Calculated properties

CsKCl2 (P4/mmm) by PET-MAD-S 1.6 (machine-learned potential) → G_VRH 8.83 GPa, E_VRH 22.86 GPa, Poisson's ratio from the Hill-averaged bulk and shear moduli 0.294, longitudinal sound speed in the polycrystalline material 3.091 km/s, shear sound speed (polycrystalline) 1.670 km/s, Debye temperature (elastic) 175.1 K
In4Al2B2Sb7As (Amm2) by MACE-MPA-0 (machine-learned potential) → G_VRH 19.13 GPa, E_VRH 51.07 GPa, highest Γ-point phonon frequency of the simulation cell 420.3 1/cm, mixing energy relative to In₂AlBSb₄ and In₂AlBAs₄ in the Pmm2 structure -4.455 meV/atom, Poisson's ratio from the Hill-averaged bulk and shear moduli 0.335, empirically estimated Vickers hardness 2.889 GPa
MgZnF₄ (No. 65) by SevenNet-0 (machine-learned potential) → G_VRH 39.05 GPa, E_VRH 102.8 GPa
Hf2TiZrS8 (P2/m) by MACE-MPA-0+D3(BJ) (machine-learned potential) → G_VRH 26.04 GPa, E_VRH 65.43 GPa, highest Γ-point phonon frequency of the simulation cell 335.8 1/cm, Poisson's ratio from the Hill-averaged bulk and shear moduli 0.256